Crystal  Case  Method  Remark  Result
gas-phase ligand exchange SiH(N(CH3)2)3 + Al(CH3)3 → SiH(CH3)(N(CH3)2)2 + Al(N(CH3)2)(CH3)2  -  r2SCAN-D4//ωB97X-D3(BJ)  not checked against measurements; a lower saddle may exist  enthalpy of activation at 298 K (singlet pathway, from separated reactants) 27.0 kJ/mol
ligand-exchange pathway from SiHI₂CH₂CH₃ + Zn(C₂H₅)₂ to SiI₂(CH₂CH₃)₂ + ZnH(C₂H₅) in the gas phase  -  PBE0-D3(BJ)//ωB97X-D3(BJ)  not checked against measurements  enthalpy of activation at 298 K (singlet pathway, from separated reactants) 90.2 kJ/mol
gas-phase oxidative-addition pathway from CuI + H₂O to CuH(OH)I  -  PW6B95-D3(BJ)//ωB97X-D3(BJ)  the same calculation in ωB97M-V missed its lab check on activation energies; part of the path wasn't followed, so the barrier may be higher  298 K activation enthalpy for the triplet channel measured from the separated-reactant asymptote 284.5 kJ/mol
ligand-exchange pathway from SiBr₂(CH₃)₂ + Al(CH₃)₃ to SiBr(CH₃)₃ + Al(CH₃)₂Br in the gas phase  -  r2SCAN-D4//ωB97X-D3(BJ)  not checked against measurements  enthalpy of activation at 298 K (singlet pathway, from separated reactants) 80.1 kJ/mol
gas-phase abstraction reaction Ru(C4H6)(PhEt) + NH₂ → Ru(cyclo[C(CH₂CH₂)CHCHCHCHCH])(CH₂CHCHCH₂) + NH₃  PhEt: ethylbenzene  ωB97M-V//ωB97X-D3(BJ)  this method missed its lab check on activation energies  Δ‡H at 298 K (doublet PES, referenced to separated reactants) 28.1 kJ/mol
Al(N(CH₃)₂)3 + Si₂H₆ → Al(N(CH₃)₂)2(SiH₃) + SiH₃N(CH₃)₂ (silylation, gas phase)  -  PW6B95-D3(BJ)//ωB97X-D3(BJ)  not checked against measurements  enthalpy of activation at 298 K (singlet pathway, from separated reactants) 39.9 kJ/mol
gas-phase abstraction reaction of SnCl₂ with CH₃ to give SnCl and CH₃Cl  -  ωB97M-V//ωB97X-D3(BJ)  this method missed its lab check on activation energies  Δ‡H at 298 K (doublet PES, referenced to separated reactants) 76.3 kJ/mol
the gas-phase protolysis TaH3(CH3O)2 + H2 → TaH4(CH3O) + CH3OH  -  r2SCAN-D4//ωB97X-D3(BJ)  the same calculation in ωB97M-V missed its lab check on activation energies; the saddle lies below the separated products  enthalpy of activation at 298 K (singlet pathway, from separated reactants) 137.2 kJ/mol
the gas-phase protolysis HfCl4 + (CH3)2NNH2 → Hf(CH3N(CH3)NH)Cl3 + HCl  -  CCSD(T)//ωB97X-D3(BJ)  the same calculation in ωB97M-V missed its lab check on activation energies; its basis overbinds saddles with such heavy atoms, so the barrier is probably too low  enthalpy of activation at 298 K (singlet pathway, from separated reactants) 1.3 kJ/mol
gas-phase reaction Al(CH₃)₂Cl + CH₃CH₂OH → Al(CH₃CH₂O)(CH₃)Cl + CH₄  -  r2SCAN-D4//ωB97X-D3(BJ)  the same calculation in ωB97M-V missed its lab check on activation energies  enthalpy of activation at 298 K (singlet pathway, from separated reactants) -43.9 kJ/mol
the gas-phase protolysis RhCl(CO)2 + CH3CH2OH → Rh(CH3CH2O)(CO)2 + HCl  -  r2SCAN-D4//ωB97X-D3(BJ)  the same calculation in ωB97M-V missed its lab check on activation energies; the saddle lies below the separated products  enthalpy of activation at 298 K (singlet pathway, from separated reactants) 13.5 kJ/mol
gas-phase protolysis of the aluminum complex Al(N(CH₃)₂)3 by N₂H₄ to give Al(N(CH₃)₂)2(NH₂NH) + HN(CH₃)₂  -  r2SCAN-D4//ωB97X-D3(BJ)  the same calculation in ωB97M-V missed its lab check on activation energies; the saddle lies below the separated products; a lower saddle may exist  enthalpy of activation at 298 K (singlet pathway, from separated reactants) -38.6 kJ/mol
gas-phase reaction TiBr₄ + PH₃ → Ti(PH₂)Br₃ + HBr  -  r2SCAN-D4//ωB97X-D3(BJ)  the same calculation in ωB97M-V missed its lab check on activation energies  enthalpy of activation at 298 K (singlet pathway, from separated reactants) 137.1 kJ/mol
gas-phase oxidative-addition pathway from RuH₂(PF₃)₃ + Si₂H₆ to RuH₂(SiH₃)₂(PF₃)₃  -  PBE0-D3(BJ)//ωB97X-D3(BJ)  the same calculation in ωB97M-V missed its lab check on activation energies  enthalpy of activation at 298 K (singlet pathway, from separated reactants) -25.3 kJ/mol
gas-phase abstraction reaction of Al(C₂H₅)₃ with NH₂ to give Al(C₂H₄)(C₂H₅)₂ and NH₃  -  ωB97M-V//ωB97X-D3(BJ)  this method missed its lab check on activation energies; the saddle lies below the separated products  Δ‡H at 298 K (doublet PES, referenced to separated reactants) -94.5 kJ/mol
the gas-phase ligand exchange Ir(acac)(CO)2 + GeH4 → IrH(CO)2 + GeH3OC(CH3)(CHC(CH3)(O))  acac: acetylacetonate  PBE0-D3(BJ)//ωB97X-D3(BJ)  not checked against measurements; the saddle lies below the separated products  enthalpy of activation at 298 K (singlet pathway, from separated reactants) 129.7 kJ/mol
abstraction reaction CoH(PF₃)₄ + Cl → Co(PF₃)₄ + HCl in the gas phase  -  r2SCAN-D4//ωB97X-D3(BJ) (ωB97X-V for some structures)  the same calculation in ωB97M-V missed its lab check on activation energies  Δ‡H at 298 K (doublet PES, referenced to separated reactants) -92.0 kJ/mol
vapor-phase conversion of HfCl₄ to Hf((CH₃)₃CNH)Cl₃ by protonolysis with (CH₃)₃CNH₂ (byproduct HCl)  -  PBE0-D3(BJ)//ωB97X-D3(BJ)  the same calculation in ωB97M-V missed its lab check on activation energies; the saddle lies below the separated products  enthalpy of activation at 298 K (singlet pathway, from separated reactants) 48.9 kJ/mol
ligand-exchange pathway from NbI₅ + SiH(CH₃)₃ to NbHI₄ + SiI(CH₃)₃ in the gas phase  -  r2SCAN-D4//ωB97X-D3(BJ)  not checked against measurements  enthalpy of activation at 298 K (singlet pathway, from separated reactants) 41.2 kJ/mol
ligand-exchange pathway from WH₂(O)F₂ + SiH₄ to WH₃(O)F + SiH₃F in the gas phase  -  PW6B95-D3(BJ)//ωB97X-D3(BJ) (ωB97X-V for some structures)  not checked against measurements  enthalpy of activation at 298 K (singlet pathway, from separated reactants) 32.6 kJ/mol